Crystal & Space group & System & Functional & Remark & Result & measured \\
\hline
hexagonal K2SeO & P-6m2, #187 & - & GGA-PBE & - & average volume per atom 27.5 Å^3/atom & - \\
orthorhombic WTiO4 & Cmmm, #65 & (010)-plane biaxial strain: +2% & r²SCAN & - & a-axis lattice constant 6.753 Å; b lattice parameter 6.793 Å; cell parameter along the c axis 2.912 Å; theoretical density 7.353 g/cm^3; avg. NN distance rNN 1.991 Å; d_min(O–first shell) 1.987 Å & - \\
monoclinic NiFe & C2/m, #12 & (100)-plane biaxial strain: -0.75% & GGA-PBE & - & longest Fe bond length in the first coordination shell 2.586 Å; lattice strain perpendicular to the (100) planes 0.468 % & - \\
Sn2BiBr & Amm2 & at 1.5 GPa & rVV10 & - & a-axis lattice constant 3.597 Å; b lattice parameter 5.243 Å; cell parameter along the c axis 13.04 Å; theoretical density 7.110 g/cm^3; avg. NN distance rNN 3.133 Å; mean first-shell distance at the Bi site 3.049 Å & - \\
CrPS4 & - & 2D sheet & PBE+U & - & maximum spin magnetic moment on a single atom 2.859 μ_B & - \\
orthorhombic Mn2FeNi3 & Pmmm, #47 & - & MEAM (force field) & doubtful: it relaxed to a cell whose proportions differ from the given one's by over 8% & lowest zone-center optical phonon frequency (negative if imaginary) 96.31 cm⁻¹ & - \\
monoclinic K4FeO3 & C2/m, #12 & - & PBE+U & - & enthalpy of formation -1.43 eV/atom & - \\
La2ReO5 & P4/n & - & MACE-MPA-0 (machine-learned potential) & - & elastic stiffness c44 51.82 GPa; Poisson's ratio (Voigt–Reuss–Hill average) 0.328; polycrystalline longitudinal sound velocity 5.150 km/s; speed of sound (shear waves, polycrystal) 2.604 km/s; Debye temperature derived from elastic moduli 352.9 K & - \\
rhombohedral Mo3Cr3Si2 & R32, #155 & uniaxial strain ∥ [0001]: +1.5% & r²SCAN & - & average volume per atom 13.1 Å^3/atom & - \\
D03 Fe3Al & - & under 12 GPa & GGA-PBEsol & - & mean carrier speed at the Fermi energy 2.433 10⁵ m/s; maximum spin magnetic moment on a single atom 2.309 μ_B & Fe3Al (Fm-3m) at ambient pressure: ordered moment = 1.46 μB (for Fe, Fe II site, average) \\
monoclinic ordered Mg0.5Zn0.5O & Cm, #8 & (010)-plane biaxial strain: -0.5% & GGA-PBEsol & - & energy difference ΔE with respect to the unstrained lattice 0.343 meV per atom; mean in-plane normal stress in the tension-positive convention -0.831 GPa & - \\
hexagonal NiCu & P-6m2, #187 & - & r²SCAN & doubtful & DOS within ~0.2 eV of EF 0.785 states/eV per atom & - \\
cubic CdNi3O4 & Pm-3m, #221 & uniaxial strain ∥ [111]: -0.5% & GGA-PBE & - & DOS within ~0.2 eV of EF 0.223 states/eV per atom & - \\
Hf3CrN4 & Pm-3m & - & SevenNet-l3i5 (machine-learned potential) & without LO-TO splitting & highest-frequency Γ mode without LO–TO splitting 449 cm⁻¹ & - \\
Hf2TiCrN4 & P2/m & - & GGA-PBE & - & d_min(Hf–first shell) 2.204 Å; longest Hf bond length in the first coordination shell 2.222 Å & - \\
ZrTiSnS6 & - & sheet & GGA-PBEsol & - & avg. NN distance rNN 2.457 Å; thickness t measured between outermost atomic centres 3.130 Å; a-axis lattice constant 3.555 Å; b lattice parameter 18.64 Å; average distance from the S site to its 3 nearest neighbors 2.517 Å & - \\
SrBi2O4 & - & 2D sheet, in-plane εxx = εyy = -0.75% & GGA-PBE & - & avg. NN distance rNN 2.151 Å; thickness t measured between outermost atomic centres 6.547 Å; d_min(Bi–first shell) 2.044 Å; longest Bi bond length in the first coordination shell 2.285 Å & - \\
WSTe & Cm & -2.4% uniaxial strain along [100] & r2SCAN+D3(BJ) & - & theoretical bandgap energy 0.89 eV & - \\
Cu2NiO3 & P42/mmc & +2.4% uniaxial strain along [110] & DFT-LDA & - & DOS within ~0.4 eV of EF 0.602 states/eV per atom; energy difference ΔE with respect to the unstrained lattice 0.503 meV per atom; σ_uniaxial (tensile > 0) 0.695 GPa & - \\
tetragonal Fe2PtNi & P4mm, #99 & - & GGA-PBEsol & - & net magnetic moment μ 1.60 μ_B/atom & - \\
Mn2SSe & P4mm & - & rVV10 & - & enthalpy of formation -0.55 eV/atom & - \\
orthorhombic Re2PtGa & Pmmm, #47 & - & GGA-PBEsol & - & theoretical density 18.11 g/cm^3; avg. NN distance rNN 2.507 Å; a-axis lattice constant 2.814 Å; b lattice parameter 4.043 Å; cell parameter along the c axis 5.134 Å; average distance from the Re site to its 12 nearest neighbors 2.749 Å & - \\
tetragonal Pb2ZrTiO6 & P4/mmm, #123 & - & MACE-MPA-0+D3(BJ) (machine-learned potential) & - & average volume per atom 13.5 Å^3/atom & - \\
rhombohedral Y2InGaO6 & R3, #146 & under 16 GPa & GGA-PBEsol & - & average volume per atom 11.6 Å^3/atom & - \\